DFT results

copper in Fm-3m, No. 225, kink site along a close-packed A-type step edge (square microfacet) on the (111) face, unreconstructed, from the vicinal (659) surface with kinks 8.8 Å apart and terraces 8.3 Å wide by RPBE on rescaled PBEsol geometries (remark: the same calculation in r2SCAN+rVV10 missed its lab check) => kink formation energy 117 meV, mean distance between thermal kinks (estimated at 25 °C for independent kinks) 12 nm, mean distance between thermal kinks (estimated at 200 °C for independent kinks) 2.5 nm, mean distance between thermal kinks (estimated at 400 °C for independent kinks) 1.2 nm